Computed values

Within DFT (LDA), a (111)-oriented slab of cobalt disilicide (about 12 Å thick, with V for the outermost Si) is found to have an electronic density of states near the Fermi level (within about 0.2 eV) of 0.451 states/eV per atom and a maximum local spin moment of 0.000 μ_B.
Neutral antisite Ge on the Si sublattice (site 4 of 4) in GeSi₂ (P1̄, #2) (24-atom cell, Ge-rich) was studied in TPSS (remark: doubtful: it includes the strain energy of another functional's geometry), where its ΔE_f equals 0.1 eV.
Within DFT-PBEsol, Cl substituting for C in V2AlC MAX phase (P63/mmc) (12.5% Cl) is found to have an electronic density of states near the Fermi level (within about 0.4 eV) of 0.590 states/eV per atom.
NiAs-type zirconium monotelluride(112̄0) surface (P6₃/mmc, #194) (5.5 Å film) was studied in DFT-PBEsol, where its mean NN distance equals 2.818 Å, its vertical distance between the film's topmost and bottommost nuclei equals 4.124 Å and its separation of the closest pair of atoms equals 2.748 Å.
Within DFT-PBEsol, a substitutional Te impurity at the As site in Sr₄As₂O (I4/mmm, #139) (1 in 10) is found to have a theoretical max. energy gap near E_F of 1.160 eV and a theoretical E_LUMO − E_HOMO of 0.000 eV.
NiCo₃Si₄ (R3, #146) was studied in DFT-r2SCAN, where its unit cell dimension a equals 6.211 Å and its c-axis length equals 7.642 Å.
Within DFT-PBE, the (010) surface of W3Ge2Si4 (C2/m) (6.9 Å film) is found to have an electronic density of states near the Fermi level (within about 0.2 eV) of 0.673 states/eV per atom.
ordered PbS₀.₅Se₀.₅ (R3̄m, #166) was studied in DFT-PBEsol, where its V/N equals 27 Å³ per atom.
Within DFT-PBEsol, the (11-20) surface of HfSi (P63/mmc) (5.6 Å film) is found to have a theoretical VBM–CBM gap of 0.0 eV.
Y2Ga2AlInN6 (P1) was studied in RPBE (remark: doubtful: it includes the strain energy of another functional's geometry), where its heat of formation equals -0.7 eV/atom.
Within DFT (LDA), neutral interstitial Li in ScYSi₂O₇ (C2, #5) (33-atom cell) (remark: doubtful: the moment doesn't fit the electron count, so bands are partly filled on this k-mesh) is found to have a net spin magnetic moment per cell of 0.626 μ_B and a maximum local spin moment of 0.162 μ_B.
Within MACE-MPA-0 (machine-learned potential), a neutral H interstitial in B2 IrAl (Pm-3m) (32-atom cell, Al-rich) is found to have a ΔE_f of 1.2 eV.